Calculations on triclinic Mn7Sn(PO4)12 (No. 1) with r2SCAN+U yield an E_form of -2.08 eV atom⁻¹.

With r2SCAN+rVV10 shifted to the HSE06 gap, we obtain for Bi2VSe4 (C2/m) a refractive index n for 589 nm light polarised normal to (001) of 3.28, a refractive index along the a axis at 589 nm of 3.94 and an index of refraction along b at a wavelength of 589 nm of 4.10.

With r2SCAN, we obtain for tetragonal Pt6CdSn (No. 123) a real part of the dielectric function at 633 nm of -7.7 and an Im(ε) at 633 nm of 40.

Calculations on tetragonal Co2Ni9Pd (No. 123) with HSE06 yield a computed Eg of 0.00 eV.